Computed values

At the r2SCAN + spin-orbit coupling + Boltzmann transport with a constant relaxation time level, LuTl3 [Pm-3m] (structure optimized with r2SCAN) (remark: the same calculation in r2SCAN missed its lab check on Hall coefficients for a constant mean free path) shows an ordinary Hall effect (OHE) coefficient at 295 K (weak field, negative for electrons) of -3.43 ×10⁻¹⁰ m³/C.
According to HSE06 + Boltzmann transport with a constant mean free path, Y3NiAl3Ge2 [P-62m] (structure optimized with r2SCAN) (remark: the same calculation in r2SCAN missed its lab check; a component's sign depends on the scattering that is assumed) has a low-field ordinary Hall constant at 295 K for a field applied along the a direction (positive if hole-like) of -0.166 ×10⁻¹⁰ m³/C, an ordinary Hall coefficient R0 in the low-field limit (T = 295 K, H ∥ c, negative for electrons) of -0.667 ×10⁻¹⁰ m³/C and an ordinary ⟨RH⟩ (295 K, B → 0, orientation average) of -0.333 ×10⁻¹⁰ m³/C.
At the PBEsol + Boltzmann transport with a constant relaxation time level, half-Heusler MgPdSb [F-43m] (structure optimized with r2SCAN) (remark: the same calculation in r2SCAN missed its lab check on Hall coefficients for a constant mean free path) shows an ordinary Hall effect (OHE) coefficient at 295 K (weak field, negative for electrons) of 1.58 ×10⁻¹⁰ m³/C.
According to r2SCAN + Boltzmann transport with a constant relaxation time, BaPd [Cmcm] (at the r2SCAN equilibrium geometry, lattice constants ordered a < c < b) (remark: this method missed its lab check on Hall coefficients for a constant mean free path; the mean Hall coefficient's sign depends on the scattering that is assumed; so anisotropic that a polycrystal's value can lie far from the mean) has a low-field ordinary Hall constant at 295 K for a field applied along the a direction (positive if hole-like) of 41.1 ×10⁻¹⁰ m³/C, an ordinary RH (B ∥ b, B → 0, 295 K) of 39.0 ×10⁻¹⁰ m³/C, an ordinary Hall coefficient R0 in the low-field limit (T = 295 K, H ∥ c, negative for electrons) of -46.5 ×10⁻¹⁰ m³/C and an ordinary ⟨RH⟩ (295 K, B → 0, orientation average) of 11.2 ×10⁻¹⁰ m³/C.
At the LAK + Boltzmann transport with a constant mean free path level, monoclinic TaS3 (at the r2SCAN equilibrium geometry, lattice constants ordered b < a < c) (remark: the same calculation in r2SCAN missed its lab check; without dispersion, so weakly bound layers or chains may lie too far apart; a component's sign depends on the scattering that is assumed; so anisotropic that a polycrystal's value can lie far from the mean; numerically unsure, as it hardly conducts in one direction) shows an ordinary ⟨RH⟩ (295 K, B → 0, orientation average) of -23.7 ×10⁻¹⁰ m³/C.
At the r2SCAN + Boltzmann transport with a constant relaxation time level, BaSn5 [P6/mmm] (r2SCAN structure) (remark: this method missed its lab check on Hall coefficients for a constant mean free path; so anisotropic that a polycrystal's value can lie far from the mean) shows a low-field ordinary Hall constant at 295 K for a field applied along the a direction (positive if hole-like) of 1.99 ×10⁻¹⁰ m³/C, an ordinary Hall coefficient R0 in the low-field limit (T = 295 K, H ∥ c, negative for electrons) of -0.774 ×10⁻¹⁰ m³/C and an ordinary ⟨RH⟩ (295 K, B → 0, orientation average) of 1.07 ×10⁻¹⁰ m³/C.
According to r2SCAN + Boltzmann transport with a constant mean free path, ZrCo6Ge6 [P6/mmm] (structure optimized with r2SCAN) (remark: this method missed its lab check; the bands' parts of the mean Hall coefficient nearly cancel, so unequal scattering could change even its sign; so anisotropic that a polycrystal's value can lie far from the mean) has a low-field ordinary Hall constant at 295 K for a field applied along the a direction (positive if hole-like) of 0.569 ×10⁻¹⁰ m³/C, an ordinary Hall coefficient R0 in the low-field limit (T = 295 K, H ∥ c, negative for electrons) of 5.43 ×10⁻¹⁰ m³/C and an ordinary ⟨RH⟩ (295 K, B → 0, orientation average) of 2.19 ×10⁻¹⁰ m³/C.
At the r2SCAN + spin-orbit coupling + Boltzmann transport with a constant relaxation time level, Cs [P63/mmc] (r2SCAN structure) (remark: the same calculation in r2SCAN missed its lab check on Hall coefficients for a constant mean free path) shows a low-field ordinary Hall constant at 295 K for a field applied along the a direction (positive if hole-like) of -7.74 ×10⁻¹⁰ m³/C, an ordinary Hall coefficient R0 in the low-field limit (T = 295 K, H ∥ c, negative for electrons) of -7.32 ×10⁻¹⁰ m³/C and an ordinary ⟨RH⟩ (295 K, B → 0, orientation average) of -7.60 ×10⁻¹⁰ m³/C.
At the r2SCAN + spin-orbit coupling + Boltzmann transport with a constant mean free path level, ZrNi2Al5 [I4/mmm] (structure optimized with r2SCAN) (remark: the same calculation in r2SCAN missed its lab check; so anisotropic that a polycrystal's value can lie far from the mean) shows a low-field ordinary Hall constant at 295 K for a field applied along the a direction (positive if hole-like) of 3.26 ×10⁻¹⁰ m³/C, an ordinary Hall coefficient R0 in the low-field limit (T = 295 K, H ∥ c, negative for electrons) of 1.03 ×10⁻¹⁰ m³/C and an ordinary ⟨RH⟩ (295 K, B → 0, orientation average) of 2.52 ×10⁻¹⁰ m³/C.
At the PBEsol + Boltzmann transport with a constant relaxation time level, SrZn2 [Imma] (at the r2SCAN equilibrium geometry, lattice constants ordered a < c < b) (remark: the same calculation in r2SCAN missed its lab check on Hall coefficients for a constant mean free path; a component's sign depends on the scattering that is assumed) shows a low-field ordinary Hall constant at 295 K for a field applied along the a direction (positive if hole-like) of -3.49 ×10⁻¹⁰ m³/C, an ordinary RH (B ∥ b, B → 0, 295 K) of 3.92 ×10⁻¹⁰ m³/C, an ordinary Hall coefficient R0 in the low-field limit (T = 295 K, H ∥ c, negative for electrons) of 2.91 ×10⁻¹⁰ m³/C and an ordinary ⟨RH⟩ (295 K, B → 0, orientation average) of 1.12 ×10⁻¹⁰ m³/C.
According to r2SCAN + Boltzmann transport with a constant mean free path, CaPdCd2 [Pnma] (geometry optimized at the r²SCAN level, axis convention c < a < b) (remark: this method missed its lab check; the mean Hall coefficient's sign depends on the scattering that is assumed; the bands' parts of the mean Hall coefficient nearly cancel, so unequal scattering could change even its sign) has a low-field ordinary Hall constant at 295 K for a field applied along the a direction (positive if hole-like) of -0.304 ×10⁻¹⁰ m³/C, an ordinary RH (B ∥ b, B → 0, 295 K) of -0.503 ×10⁻¹⁰ m³/C, an ordinary Hall coefficient R0 in the low-field limit (T = 295 K, H ∥ c, negative for electrons) of 4.06 ×10⁻¹⁰ m³/C and an ordinary ⟨RH⟩ (295 K, B → 0, orientation average) of 1.08 ×10⁻¹⁰ m³/C.
According to r2SCAN + spin-orbit coupling + Boltzmann transport with a constant mean free path, LaMg2Pd [Cmcm] (at the r2SCAN equilibrium geometry, lattice constants ordered a < c < b) (remark: the same calculation in r2SCAN missed its lab check; the mean Hall coefficient's sign depends on the scattering that is assumed; so anisotropic that a polycrystal's value can lie far from the mean) has a low-field ordinary Hall constant at 295 K for a field applied along the a direction (positive if hole-like) of 6.89 ×10⁻¹⁰ m³/C, an ordinary RH (B ∥ b, B → 0, 295 K) of -2.22 ×10⁻¹⁰ m³/C, an ordinary Hall coefficient R0 in the low-field limit (T = 295 K, H ∥ c, negative for electrons) of -3.79 ×10⁻¹⁰ m³/C and an ordinary ⟨RH⟩ (295 K, B → 0, orientation average) of 0.292 ×10⁻¹⁰ m³/C.
At the r2SCAN + Boltzmann transport with a constant mean free path level, Ca5Au2 [C2/c] (r²SCAN geometry, b < c < a setting) (remark: this method missed its lab check; the mean Hall coefficient's sign depends on the scattering that is assumed; the bands' parts of the mean Hall coefficient nearly cancel, so unequal scattering could change even its sign) shows an ordinary ⟨RH⟩ (295 K, B → 0, orientation average) of 0.003 ×10⁻¹⁰ m³/C.
According to LAK + Boltzmann transport with a constant relaxation time, Lu2Ni2Al [Immm] (r2SCAN-relaxed structure, a < b < c) (remark: the same calculation in r2SCAN missed its lab check on Hall coefficients for a constant mean free path; so anisotropic that a polycrystal's value can lie far from the mean) has a low-field ordinary Hall constant at 295 K for a field applied along the a direction (positive if hole-like) of -3.85 ×10⁻¹⁰ m³/C, an ordinary RH (B ∥ b, B → 0, 295 K) of 2.46 ×10⁻¹⁰ m³/C, an ordinary Hall coefficient R0 in the low-field limit (T = 295 K, H ∥ c, negative for electrons) of 2.07 ×10⁻¹⁰ m³/C and an ordinary ⟨RH⟩ (295 K, B → 0, orientation average) of 0.226 ×10⁻¹⁰ m³/C.
According to LAK + Boltzmann transport with a constant mean free path, La3Pd5Si [Imma] (at the r2SCAN equilibrium geometry, lattice constants ordered a < c < b) (remark: the same calculation in r2SCAN missed its lab check) has a low-field ordinary Hall constant at 295 K for a field applied along the a direction (positive if hole-like) of -8.24 ×10⁻¹⁰ m³/C, an ordinary RH (B ∥ b, B → 0, 295 K) of -4.55 ×10⁻¹⁰ m³/C, an ordinary Hall coefficient R0 in the low-field limit (T = 295 K, H ∥ c, negative for electrons) of -3.50 ×10⁻¹⁰ m³/C and an ordinary ⟨RH⟩ (295 K, B → 0, orientation average) of -5.43 ×10⁻¹⁰ m³/C.
According to r2SCAN + spin-orbit coupling + Boltzmann transport with a constant relaxation time, Au2Al [Pnma] (at the r2SCAN equilibrium geometry, lattice constants ordered b < a < c) (remark: the same calculation in r2SCAN missed its lab check on Hall coefficients for a constant mean free path) has a low-field ordinary Hall constant at 295 K for a field applied along the a direction (positive if hole-like) of 1.51 ×10⁻¹⁰ m³/C, an ordinary RH (B ∥ b, B → 0, 295 K) of 0.402 ×10⁻¹⁰ m³/C, an ordinary Hall coefficient R0 in the low-field limit (T = 295 K, H ∥ c, negative for electrons) of 2.95 ×10⁻¹⁰ m³/C and an ordinary ⟨RH⟩ (295 K, B → 0, orientation average) of 1.62 ×10⁻¹⁰ m³/C.
At the HSE06 + Boltzmann transport with a constant relaxation time level, ScNi2Si2 [I4/mmm] (structure optimized with r2SCAN) (remark: the same calculation in r2SCAN missed its lab check on Hall coefficients for a constant mean free path) shows a low-field ordinary Hall constant at 295 K for a field applied along the a direction (positive if hole-like) of 1.12 ×10⁻¹⁰ m³/C, an ordinary Hall coefficient R0 in the low-field limit (T = 295 K, H ∥ c, negative for electrons) of -0.697 ×10⁻¹⁰ m³/C and an ordinary ⟨RH⟩ (295 K, B → 0, orientation average) of 0.514 ×10⁻¹⁰ m³/C.
At the PBEsol + Boltzmann transport with a constant relaxation time level, A15 Mo3Os [Pm-3n] (r2SCAN structure) (remark: the same calculation in r2SCAN missed its lab check on Hall coefficients for a constant mean free path; the mean Hall coefficient's sign depends on the scattering that is assumed) shows an ordinary Hall effect (OHE) coefficient at 295 K (weak field, negative for electrons) of -1.08 ×10⁻¹⁰ m³/C.
According to LAK + Boltzmann transport with a constant mean free path, HfCo3B2 [P6/mmm] (structure optimized with r2SCAN) (remark: the same calculation in r2SCAN missed its lab check; the lattice has imaginary phonons at 295 K in one or more functionals; so anisotropic that a polycrystal's value can lie far from the mean) has a low-field ordinary Hall constant at 295 K for a field applied along the a direction (positive if hole-like) of 0.663 ×10⁻¹⁰ m³/C, an ordinary Hall coefficient R0 in the low-field limit (T = 295 K, H ∥ c, negative for electrons) of 1.86 ×10⁻¹⁰ m³/C and an ordinary ⟨RH⟩ (295 K, B → 0, orientation average) of 1.06 ×10⁻¹⁰ m³/C.
At the r2SCAN + spin-orbit coupling + Boltzmann transport with a constant relaxation time level, LiPtIn2 [Fm-3m] (structure optimized with r2SCAN) (remark: the same calculation in r2SCAN missed its lab check on Hall coefficients for a constant mean free path) shows an ordinary Hall effect (OHE) coefficient at 295 K (weak field, negative for electrons) of 2.10 ×10⁻¹⁰ m³/C.
According to HSE06 + Boltzmann transport with a constant relaxation time, SrNi3Ge2 [P6_3/mmc] (structure optimized with r2SCAN) (remark: the same calculation in r2SCAN missed its lab check on Hall coefficients for a constant mean free path; so anisotropic that a polycrystal's value can lie far from the mean) has a low-field ordinary Hall constant at 295 K for a field applied along the a direction (positive if hole-like) of 3.61 ×10⁻¹⁰ m³/C, an ordinary Hall coefficient R0 in the low-field limit (T = 295 K, H ∥ c, negative for electrons) of 0.947 ×10⁻¹⁰ m³/C and an ordinary ⟨RH⟩ (295 K, B → 0, orientation average) of 2.72 ×10⁻¹⁰ m³/C.
At the PBEsol + Boltzmann transport with a constant relaxation time level, antiperovskite Sc3InN (structure optimized with r2SCAN) (remark: the same calculation in r2SCAN missed its lab check on Hall coefficients for a constant mean free path) shows an ordinary Hall effect (OHE) coefficient at 295 K (weak field, negative for electrons) of -4.11 ×10⁻¹⁰ m³/C.
At the r2SCAN + spin-orbit coupling + Boltzmann transport with a constant relaxation time level, YGa2 [P6/mmm] (structure optimized with r2SCAN) (remark: the same calculation in r2SCAN missed its lab check on Hall coefficients for a constant mean free path; the lattice has imaginary phonons at 295 K in one or more functionals) shows a low-field ordinary Hall constant at 295 K for a field applied along the a direction (positive if hole-like) of 1.85 ×10⁻¹⁰ m³/C, an ordinary Hall coefficient R0 in the low-field limit (T = 295 K, H ∥ c, negative for electrons) of 3.36 ×10⁻¹⁰ m³/C and an ordinary ⟨RH⟩ (295 K, B → 0, orientation average) of 2.35 ×10⁻¹⁰ m³/C.
According to HSE06 + Boltzmann transport with a constant relaxation time, ScPtP [Pnma] (at the r2SCAN equilibrium geometry, lattice constants ordered b < a < c) (remark: the same calculation in r2SCAN missed its lab check on Hall coefficients for a constant mean free path; its Fermi surface is small, so slight doping could change this greatly) has a low-field ordinary Hall constant at 295 K for a field applied along the a direction (positive if hole-like) of 61.5 ×10⁻¹⁰ m³/C, an ordinary RH (B ∥ b, B → 0, 295 K) of 21.1 ×10⁻¹⁰ m³/C, an ordinary Hall coefficient R0 in the low-field limit (T = 295 K, H ∥ c, negative for electrons) of -90.0 ×10⁻¹⁰ m³/C and an ordinary ⟨RH⟩ (295 K, B → 0, orientation average) of -2.44 ×10⁻¹⁰ m³/C.